{"formula": "single Mo adatom at an A step (with a square microfacet) of Cu(111)", "xc": "r2SCAN+rVV10", "remark": "this method missed its lab check on metal adatoms; the adatom is metastable, as it's lower once it enters or rearranges the surface", "adatom adsorption energy at the lower step edge, referenced to the isolated atom (negative if bound) [eV]": -3.345}
{"formula": "Al monomer at an A step, the kind with square microfacets, on Al(111)", "xc": "DFT (PBEsol)", "remark": "the same calculation in r2SCAN+rVV10 missed its lab check on metal adatoms", "adatom adsorption energy at the lower step edge, referenced to the isolated atom (negative if bound) [eV]": -3.680}
{"formula": "single Mo adatom at an A step (with a square microfacet) of Rh(111)", "xc": "r2SCAN+rVV10", "remark": "this method missed its lab check on metal adatoms; the adatom is metastable, as it's lower once it enters or rearranges the surface; the slab's magnetism may be an artefact", "adatom adsorption energy at the lower step edge, referenced to the isolated atom (negative if bound) [eV]": -5.824}
{"formula": "Rh monomer at a close-packed step on Ir(100)", "xc": "DFT (PBEsol)", "remark": "the same calculation in r2SCAN+rVV10 missed its lab check on metal adatoms", "adatom adsorption energy at the lower step edge, referenced to the isolated atom (negative if bound) [eV]": -6.787}
{"formula": "a single Ru adatom at an A step (with a square microfacet) of fcc Co(111)", "xc": "RPBE", "remark": "the same calculation in r2SCAN+rVV10 missed its lab check on metal adatoms", "adatom adsorption energy at the lower step edge, referenced to the isolated atom (negative if bound) [eV]": -5.032}
{"formula": "single Cu atom adsorbed at the B step edge (triangular microfacet) of Ru(0001)", "xc": "r2SCAN+rVV10", "remark": "this method missed its lab check on metal adatoms; the slab's magnetism may be an artefact", "adatom adsorption energy at the lower step edge, referenced to the isolated atom (negative if bound) [eV]": -4.159}
{"formula": "Cu monomer at a close-packed step on Ag(100)", "xc": "r2SCAN+rVV10", "remark": "this method missed its lab check on metal adatoms", "adatom adsorption energy at the lower step edge, referenced to the isolated atom (negative if bound) [eV]": -3.367}
{"formula": "Ni monomer at a close-packed step on Mo(110)", "xc": "r2SCAN+rVV10", "remark": "this method missed its lab check on metal adatoms; the slab's magnetism may be an artefact", "adatom adsorption energy at the lower step edge, referenced to the isolated atom (negative if bound) [eV]": -4.984}
{"formula": "single Au adatom at a B-type step on Au(111)", "xc": "r2SCAN+rVV10", "remark": "this method missed its lab check on metal adatoms", "adatom adsorption energy at the lower step edge, referenced to the isolated atom (negative if bound) [eV]": -3.587}
{"formula": "Pd monomer at a close-packed step on W(110)", "xc": "r2SCAN+rVV10", "remark": "this method missed its lab check on metal adatoms; the slab's magnetism may be an artefact", "adatom adsorption energy at the lower step edge, referenced to the isolated atom (negative if bound) [eV]": -5.323}